## monoclinic HfO2 in P21/c, interstitial C, net spin 0 μB at charge +4 and 1 μB at charge +3, in a metastable form at charge +4
r2SCAN results
remark: one charge is never the lowest (negative U); the host also self-traps holes; such energies were too low in their lab check
vertical photoionization energy (hole release from charge +4): 3.61 eV

## the gas-phase dissociative ionization e⁻ + ZnMe → Zn⁺ + CH3 + 2 e⁻
ωB97M-V//ωB97X-D3(BJ) results
remark: not checked against measurements
thermochemical threshold energy at 0 K: 10.08 eV

## clean Si(100)-p(2×2) with buckled dimers, N atom (bonded to N and C, and to Si of the surface) of intact adsorbed benzotriazole, coverage 0.85 per nm²
r²SCAN on r²SCAN+rVV10 geometries results
Bader charge of N (ground state): -1.00 e

## gas-phase dissociative electron attachment e⁻ + BH2(NMe2) → BH(NMe2) + H⁻
PBE0-D3(BJ)//ωB97X-D3(BJ) results
remark: not checked against measurements
thermochemical threshold energy at 0 K: 3.76 eV